Computed values

We ran r2SCAN meta-GGA on a neutral missing aluminum atom (V_{Al}) (site 1 of 6) in monoclinic W-Al compound WAl₃ in C2/m (32-atom cell) and found that its near-Fermi-level density of states (DOS, window half-width ≈ 0.4 eV) is 0.327 states/eV per atom.

We ran HSE06 hybrid DFT on lithium incorporated on the cobalt sublattice (Li_{Co}) in trigonal Co₂AlSi₂ (cobalt aluminum silicide) in P3̄m1 (1 in 12) and found that its near-Fermi-level density of states (DOS, window half-width ≈ 0.4 eV) is 0.195 states/eV per atom.